1. PbSi (space group #156): DFT (PBEsol) ρ 7.860 g/cm^3, ⟨d$_{NN}$⟩ 2.719 Å, length of lattice vector a 3.790 Å, lattice parameter c 11.98 Å, d$_{avg}$ (Si site to first-shell neighbours) 2.613 Å
2. Al$_2$As$_6$Ga$_3$Sc (space group #156): HSE06 hybrid DFT calculated lowest direct bandgap 1.745 eV
3. carborundum (SiC) (space group #194): PET-OMat-S (machine-learned potential) energy relative to the P3m1 phase 787.2 meV per atom
4. Ru$_3$Si$_3$VZr$_2$ (space group #38): SevenNet-0 (machine-learned potential) bulk elastic modulus 185 GPa
5. MoS$_8$VW$_2$ (space group #156): PBE+D3(BJ) net magnetization 0.07 μB/atom
6. ordered MgS$_{0.875}$Se$_{0.125}$ (space group #156): PBE+D3 (remark: doubtful: it includes the strain energy of another functional's geometry) formation energy from the elements -1.47 eV/atom
7. CdGe2Cl6 (space group P-3m1): rVV10 electron band mass 0.47 m_e
8. Cu$_2$N$_2$Sr (space group #10), -0.75% isotropic strain within the (010) plane: DFT (PBE) density of electronic states g(E) within roughly 0.2 eV on either side of the Fermi level 0.730 states/eV per atom, strain energy E$_s$ 0.884 meV per atom, half-trace of the in-plane stress tensor (compression negative) -1.269 GPa